First-principles data

According to rev-vdW-DF2, an isolated sheet of ordered PbTe0.25Se0.75 (remark: doubtful: the cell and its end members may not have kept one structure) has a mixing enthalpy ΔH_mix with respect to PbSe and PbTe in the same 2D structure of 18.81 meV/atom.